Computed values

r²SCAN+rVV10 run on free-standing wz-GaN(0001) (bulk space group P6_3mc, thickness of 6 cation layers), (2×2) surface cell of 35 Å², Cl⁻ added to the positive face and H⁺ to the negative face, 2 of each (remark: not checked against measurements) finished: effective coordination number in cation layer 1 (counted from the polarization's positive face) = 3.6, effective coordination number in cation layer 2 (counted from the polarization's positive face) = 3.8, effective coordination number in cation layer 3 (counted from the polarization's positive face) = 3.9, effective coordination number in cation layer 4 (counted from the polarization's positive face) = 3.9, effective coordination number in cation layer 5 (counted from the polarization's positive face) = 3.9, effective coordination number in cation layer 6 (counted from the polarization's positive face) = 3.8
r²SCAN+rVV10 run on substrate-free Hf0.5Zr0.5O2 film 8 cation layers thick, cut parallel to the (110) plane of the monoclinic P21/c crystal, hafnium and zirconium occupying alternate planes, 1 HF added to each face of the 38 Å² cell (remark: not checked against measurements; sensitive to the arrangement of H) finished: effective coordination number in cation layer 1 (counted from the face with the higher vacuum level) = 5.8, effective coordination number in cation layer 2 (counted from the face with the higher vacuum level) = 6.8, effective coordination number in cation layer 3 (counted from the face with the higher vacuum level) = 6.7, effective coordination number in cation layer 4 (counted from the face with the higher vacuum level) = 6.7, effective coordination number in cation layer 5 (counted from the face with the higher vacuum level) = 6.7, effective coordination number in cation layer 6 (counted from the face with the higher vacuum level) = 6.7